According to r2SCAN+rVV10, Hf8B2As2Te5 (R-3m, #166) has a density of 10.28 g/cm³, an energy above competing phases of 60 meV/atom, a cohesive energy of 5.90 eV/atom and a states at Fermi level of 0.42 per eV per atom.